First-principles data

When the dissociation of adsorbed (CH3)2NNH2 into adsorbed CH3N(CH2)NH2 and H on NH-precovered Mo(110) (10.7 NH per nm²) (1.12 nm² cell) is calculated with rev-vdW-DF2 (remark: this method missed its lab check on clean surfaces' barriers), the activation barrier from the adsorbed reactant is 0.97 eV and the energy of the transition state relative to the gas-phase reactant is 0.34 eV.
We ran HSE06 ΔSCF on r2SCAN geometries on an In atom (with a share of the trapped electrons; neighbours O at 2.05, 2.17, 2.19 and 2.40 Å; nearest metal In at 2.94 Å; 1.55 Å from the defect) at an O vacancy (charge 0; the missing O was bonded to 2 In and 1 Zn; nearest metals In at 1.5 Å, In at 1.9 Å, Zn at 2.1 Å, Zn at 3.6 Å and In at 3.6 Å) in amorphous In-Zn oxide (In:Zn = 2:1) (remark: not checked against measurements; a learned potential made the glass; includes a lasting rearrangement of the glass) and found that its core-level In 3d binding-energy shift (relative to its element's mean in the defect-free film) is -0.30 eV.
We ran PBEsol on the band of the antisymmetric Si-O stretch of O bonded to two Al and Si (mixed with the rock of CH3 bonded to Si; one mode per cell) at the reacting site after the step O-H* + O-SiMe2(NMe2)* → (O)2SiMe2* + HNMe2 (earlier: SiMe2(NMe2)2 binds at O-H and loses NMe2 as HNMe2) on hydroxylated α-Al2O3(0001), with 15.3 bridging OH per nm² (1.4 nm² cell) (remark: the product may have lower forms) and found that its mean length of the stretching bonds is 1.675 Å.
We ran r2SCAN on interstitial-type Cl defect near the boundary of non-crystalline HfO$_2$ on non-crystalline In$_3$GaZn$_2$O$_8$ (0.3 Å past interface 2 into the amorphous In$_3$GaZn$_2$O$_8$, for q = +1 bound to 1 O + 1 Zn, for q = -1 bound to 2 Hf + 1 Zn) (remark: one site in one model; a metastable level in HSE06; the glass itself may hold the carrier; includes a wider rearrangement of the stack; not converged with the cell's size; the same calculation in HSE06 missed its lab check) and found that its transition level above valence band of amorphous In3GaZn2O8 (+1/0) is 0.98 eV.
We ran HSE06 on Au on Si's site with added H near the interface of HfO2/SiO2 on Si0.75Ge0.25(001) strained to Si (3.0 Å into the Si0.75Ge0.25 from interface 1, the upper (001) face of Si0.75Ge0.25 against SiO2) (remark: one site in one model) and found that its net spin moment (charge state +1) is 1 μB and its largest Hirshfeld spin of one atom, on Si (charge state +1) is 0.24 μB.
When the transition state of the gas-phase reaction RuCp2 + Si(NH2)4 → Ru(NH2)Cp + Si(NH2)3(cyclo[CHCHCHCHCH]) (singlet path, step 1 of 2; second reactant: a molecular model of an amino group; surface modeled: silicon nitride) is calculated with ωB97X-D3(BJ), the magnitude of the imaginary frequency is 94 cm-1.
We ran transition-state theory on HSE06-D3(BJ)//r2SCAN+rVV10 on the reaction O-Co(iPr-amd)* + H2S → O-Co(SH)* + HiPr-amd (co-reactant's ligand exchange; following O-H* + Co(iPr-amd)2 → O-Co(iPr-amd)* + HiPr-amd; the grafted Co is bonded to one O and one OH of the surface; iPr-amd = N,N'-diisopropylacetamidinato) on α-cristobalite SiO2(101) with 4.9 single silanols per nm² (1.63 nm² cell) (remark: r2SCAN+rVV10 missed its lab check on barriers; the products lie above the transition state; the reference surface isn't in its lowest form; the reference surface relaxed to a lower form) and found that its log10 of the rate of crossing the barrier in s⁻¹ (from the gas at 1 Torr, per free site, 300 °C) is 4.8, its log10 of the rate of crossing the barrier in s⁻¹ (from the gas at 1 Torr, per free site, 400 °C) is 4.3, its log10 of the rate constant of crossing the barrier in s⁻¹ (from the adsorbed state, 100 °C) is 10.6, its log10 of the rate constant of crossing the barrier in s⁻¹ (from the adsorbed state, 200 °C) is 10.8, its log10 of the rate constant of crossing the barrier in s⁻¹ (from the adsorbed state, 300 °C) is 11.0 and its log10 of the rate constant of crossing the barrier in s⁻¹ (from the adsorbed state, 400 °C) is 11.1.
When the etch step (*Si)2(*SiH)GeH → the surface without it + GeH2(g) (GeH2 leaving, with its neighbour's H) on H/Si$_{0.5}$Ge$_{0.5}$(100)-(2×1) at a coverage of one H on each dimer atom (at the Ge that starts bonded to H at 1.54, Si at 2.40, Si at 2.41 and Si at 2.44 Å, whose 2.41 Å bond breaks, whose 2.40 Å bond breaks, whose 2.44 Å bond breaks, 1.22 nm² cell) is calculated with r2SCAN+rVV10 (remark: its k-points omit Γ, so the gap may be too wide; one random arrangement of the alloy), the theoretical gap of the thin slab with its surface states (before the step) is 1.68 eV.
When a zero-bias MIM junction of FE HfO$_2$(001) (Pca2_1) with Mo(110) on both sides (8 cation planes thick, bcc Mo strained to fit the film, abrupt single-domain model, polarization counted from cubic fluorite, with 1 O added for each outermost cation at its top interface, polarized toward the top interface) is calculated with r2SCAN+rVV10 (remark: the same calculation in HSE06 missed its lab check), the electron barrier (interface that the polarization points away from) is 1.87 eV, the electron barrier (interface that the polarization points toward) is 1.91 eV, the hole barrier (interface that the polarization points away from) is 3.08 eV and the hole barrier (interface that the polarization points toward) is 3.04 eV.
We ran RPBE//r2SCAN+rVV10 on the etch step *NiBr + *Br → NiBr2(g) (the Ni is an adatom, and takes Br from the terrace) on NiAl(110) bearing 4.3 Br per nm² on the terrace (periodic surface cell, 0.92 nm² in area) (remark: not checked against measurements) and found that its reaction energy (to the adsorbed product in its lowest form found) is -0.14 eV.
When the reaction of H$_3$O⁺(aq) with the low-k SiOCH model cluster Si(CH$_3$)(OH)$_2$-OH that hydrolyzes the Si–O bond (3 additional explicit H₂O, etchant at 1 mol L⁻¹, associative reaction path) is calculated with LC-ωPBE-D3(BJ)/SMD//B3LYP-D4 (remark: this method missed its lab check; probably too high, as the hydronium must stay beside the bond), the Gibbs energy barrier at 25 °C (largest rise from the reactants or any minimum reached first) is 82.4 kJ/mol and the log10 of the Eyring rate per bond in s⁻¹ (25 °C, 1 mol/L of etchant) is -1.6.
When a C atom (bonded to 3 H and In; one of 2 alike) of intact adsorbed InMe3 on clean (001) face of HfO$_2$ in the monoclinic phase (adsorption density 0.95 nm⁻²) is calculated with HSE06 ΔSCF on r2SCAN+rVV10 geometries (remark: its lab check passed, but had no case like this; the surface is metastable, as it has a lower form), the core-level C 1s binding energy (from the vacuum level of the adsorbate-free surface, calibrated to one measured line) is 289.38 eV.
We ran ωB97M-V//ωB97X-D3(BJ) on the gas-phase dissociative electron attachment e⁻ + WF6(thf) → WF5(thf)⁻ + F (thf: tetrahydrofuran) (remark: not checked against measurements) and found that its thermochemical threshold energy at 0 K is 2.03 eV.
We ran r2SCAN on vacancy-mediated Sb diffusion in V$_2$N (P$\bar{3}$1m) (V-site substitutional–vacancy pair, vacancy also on the V site) (remark: not checked against measurements; activation energies built on it missed their lab check) and found that its migration barrier (along [001]) is 4.22 eV, its upper bound on the migration barrier (in all three dimensions) is 4.34 eV and its top of the highest hop in which the guest moves (above the lowest guest-vacancy pair) is 4.20 eV.
When an O atom (bonded to 1 H at 0.99 Å, 1 Al at 1.94 Å and 1 In at 2.27 Å; bonded to the added H; 0.6 Å into the amorphous In3GaZn2O8 from the interface) at an In vacancy with added H (charge 0; 1.7 Å into the amorphous In3GaZn2O8 from the interface) in a stack of a-Al$_2$O$_3$-coated a-In$_3$GaZn$_2$O$_8$ is calculated with r2SCAN ΔSCF on HSE06 geometries (remark: atoms' shifts narrowly missed their lab check; one small model of the interface), the core-level O 1s binding-energy shift (relative to the mean line inside the amorphous In3GaZn2O8 without the defect) is 0.98 eV.
When a shorted capacitor of polar (Pca21) Hf0.5Zr0.5O2 (001) between O-ended IrO2(100) electrodes (8 cation planes thick, ordered alloy, rutile IrO2 strained to fit the film, abrupt single-domain model, polarization counted from cubic fluorite, with 1/2 N added for each outermost cation at its top interface, polarized away from the top interface) is calculated with LDA on r2SCAN+rVV10 geometries (remark: not checked against measurements; an electrode reconstructed), the out-of-plane electric field in the film (negative if it opposes the polarization) is -7.2 MV/cm.